Within PET-OMat-S (machine-learned potential), N substituting for C (site 2 of 2) in Hf2ZrC3 (Immm) (1 in 15) is found to have a substitution energy E_sub of -2.3 eV.